Computed values

Within rev-vdW-DF2, a sheet of PbBr2 (space group Pnma) (2 layers) is found to have a conduction-band effective mass of 0.32 m_0.
BaSr2Ti3O9 (space group P-3m1) was studied in LAK, where its conduction-band effective mass equals 0.65 m_0.
Within PBE, Si2SnC (space group P31m) is found to have a conduction-band effective mass of 0.34 m_0.
In4Ga2P3As3 (space group Cm) was studied in PBEsol (remark: doubtful: the gap is so narrow that the bands may be inverted), where its conduction-band effective mass equals 0.02 m_0.
A sheet of Sn2SSe3 (space group Pm) (1 layer) was studied in rev-vdW-DF2 (remark: doubtful), where its conduction-band effective mass equals 0.33 m_0.
Within LDA, ScInO3 (space group R-3) is found to have a conduction-band effective mass of 0.43 m_0.
scandium aluminate (ScAlO3) (space group R3c) was studied in PBEsol (remark: doubtful), where its conduction-band effective mass equals 2.73 m_0.
GeBi2Se4 (space group R3m) was studied in r2SCAN, where its conduction-band effective mass equals 0.52 m_0.
otavite (CdCO3) (space group R-3c) was studied in PBEsol, where its conduction-band effective mass equals 0.58 m_0.
Within PBE, YSc2In2N5 (space group Immm) (remark: doubtful) is found to have a conduction-band effective mass of 0.61 m_0.
Within PBE, InAl2GaO6 (space group R3) is found to have a conduction-band effective mass of 0.29 m_0.
LaY2Al3O9 (space group P-3m1) was studied in WC, where its conduction-band effective mass equals 0.49 m_0.